With r²SCAN+rVV10, we obtain for orthorhombic Au-In compound AuIn [Cmcm] a density of 12.54 g/cm3, an E_hull (compound itself excluded from the hull) of -22 meV per atom, a cohesion energy of 3.50 eV per atom and a density of states at the Fermi energy of 0.28 per eV per atom.

With r²SCAN+U, we obtain for orthorhombic potassium iron oxide K₃FeO₄ [Fmm2] a density of 2.87 g/cm3.

With DFT-r2SCAN, we obtain for tetragonal Sr-Ir-Al compound SrIr₂Al₂ [P4/nmm] a density of 9.22 g/cm3, an E_hull (compound itself excluded from the hull) of 50 meV per atom, a cohesion energy of 5.42 eV per atom and a density of states at the Fermi energy of 0.34 per eV per atom.

Calculations on orthorhombic strontium silicide SrSi [Pnma] with DFT-r2SCAN yield a density of 3.48 g/cm3, an E_hull (compound itself excluded from the hull) of 9 meV per atom, a cohesion energy of 3.77 eV per atom and a density of states at the Fermi energy of 0.21 per eV per atom. Measurements on SrSi (Cmcm) find a density of 3.49 g/cm³ (X-ray).